DFT results

α-nickel molybdate, under biaxial strain of +2.4% in the (100) plane, other dimensions fixed; BLYP; total magnetic moment per atom: 0.33 μB per atom
MgLa3Ce3Sn [P-4m2, tetragonal], +1% isotropic strain within the (110) plane; PBEsol; total magnetic moment per atom: 0.32 μB per atom
C4H16Cl4FeN2 [P21/c, monoclinic], at 1.5 GPa; r2SCAN+rVV10; total magnetic moment per atom: 0.15 μB per atom
Pr2CoCrO6 [R-3, rhombohedral]; r²SCAN (remark: doubtful: the cell isn't fully relaxed); total magnetic moment per atom: 1.01 μB per atom
CrRuFeAl [F-43m, cubic]; LDA; total magnetic moment per atom: 0.21 μB per atom
NiAg2Cu4 [R3m, rhombohedral]; PBEsol; total magnetic moment per atom: 0.00 μB per atom
HfNbMn3Ge4 [Fmm2, orthorhombic]; r²SCAN; total magnetic moment per atom: 0.70 μB per atom
HgPbMn2Te4 [C2/m, monoclinic]; HSE06; total magnetic moment per atom: 1.20 μB per atom
D019 MoCo3 [P63/mmc, hexagonal]; r²SCAN; total magnetic moment per atom: 0.38 μB per atom
CaOsF6 [R-3m, rhombohedral]; HSE06; total magnetic moment per atom: 0.25 μB per atom
CoFeBi2O8 [Cmmm, orthorhombic]; r²SCAN; total magnetic moment per atom: 0.39 μB per atom
Ce2PdIn8 [P4/mmm], -1.5% uniaxial strain along [100]; r²SCAN; total magnetic moment per atom: 0.19 μB per atom